Computed values

non-crystalline InGaZnO₄, O atom (neighbours Ga at 1.85 Å (which has 4 O), Ga at 1.96 Å (5 O), In at 2.16 Å (5 O)), defect-free, melt-quenched sample 1, broadened by 1 eV, energy scale aligned to the experimental peak of ZnO by r²SCAN with a full core hole (remark: such values missed their lab check; a learned potential made the glass) -> onset energy of the oxygen K-edge NEXAFS spectrum at the 0.25 Mb level 532.38 eV, normalized first moment of the O K-edge XAS spectrum over 528–548 eV 538.58 eV, O K-edge XANES peak energy (peak 1 of 2) 534.2 eV, E_peak (O K-edge XAS, 2nd of 2 peaks) 543.3 eV